{"compound": "tetragonal TiIrPt₂", "space_group": "P4/mmm", "system": "neutral Ti_Pt defect, 32-atom supercell", "method": "r2SCAN", "electronic density of states near the Fermi level (within about 0.4 eV) [states/eV per atom]": 0.504}
{"compound": "tetragonal V₄PdS₈", "space_group": "I-4m2", "system": "neutral v_S defect (3-fold site), vs. pure elements, 26 atoms/cell", "method": "BEEF-vdW", "remark": "doubtful: it includes the strain energy of another functional's geometry", "energy of formation [eV]": 1.5}
{"compound": "cubic FeRhPdZn(1 1 0) surface", "space_group": "F-43m", "system": "6.3 Å thick film", "method": "r2SCAN", "specific surface energy [J/m2]": 1.8}
{"compound": "monoclinic Hf₆ZrN₇", "space_group": "C2/m", "system": "O_N defect (site 3 of 4), substitution level 1/21", "method": "r2SCAN", "a-axis length [Å]": 5.554, "cell parameter along the b axis [Å]": 3.205, "c [Å]": 18.46, "average distance from the dopant site to its 6 nearest neighbors [Å]": 2.361, "ΔV_atom/V_atom [%]": 0.141}
{"compound": "orthorhombic YAsS(0 1 0) surface", "space_group": "Pnma", "system": "9.4 Å thick film", "method": "PBEsol", "⟨d_NN⟩ [Å]": 2.645, "distance between the top and bottom atomic planes of the slab [Å]": 7.673, "shortest nearest-neighbor distance [Å]": 2.575}
{"compound": "tetragonal RuRh₂", "space_group": "I4/mmm", "system": "neutral V_Ru defect, 27-atom supercell", "method": "PBEsol", "electronic density of states near the Fermi level (within about 0.4 eV) [states/eV per atom]": 1.150}
{"compound": "W2S3Se", "space_group": "Cm", "system": "sheet, 2 layers", "method": "r2SCAN+rVV10", "remark": "doubtful", "E_vac − E_CBM [eV]": 4.5}
{"compound": "MgIrZn2", "space_group": "I-4m2", "method": "LDA", "electronic density of states near the Fermi level (within about 0.2 eV) [states/eV per atom]": 0.358, "mean magnitude of the group velocity on the Fermi surface [10⁵ m/s]": 6.572}